DFT results

Formula & Case & Theory & Remark & Result \\
\hline
t-phase ZrO2 (P42/nmc) with 12.5% Cr (cation-site basis) and 3.12% compensating O vacancies (O-site basis) & cell and ions relaxed to zero stress, single Zr28Cr4O62 SQS cell & r²SCAN & not checked against measurements; the tetragonal cell is distorted, and is tetragonal only on average & shortest edge of the pseudocubic cell 5.070 Å; middle edge of the pseudocubic cell 5.107 Å; longest edge of the pseudocubic cell 5.145 Å \\
a-Ta2O5 (4.7 OH/nm²) & reaction O-H* + Hf(NMe2)4 → O-Hf(NMe2)3* + HNMe2 (Hf(NMe2)4 = tetrakis(dimethylamido)hafnium) at a full inhibitor layer of butylphosphonic acid (bound by BuPO3H2 + OH* → PC4H10O3* + H2O; 4.7 per nm²), less one molecule per cell,, 1.27 nm² periodic slab, gas held at 10 Pa & transition-state theory on optB88-vdW//r2SCAN+rVV10 & not checked against measurements; a lower path may exist; from a constrained structure, not a true saddle; one patch of a glass that a learned potential made; the reference layer relaxed to a lower form; the slab has a lower form; with estimated vibrations & log10 of the rate constant of the reaction from the adsorbed state in s⁻¹ (250 °C) -39.4 \\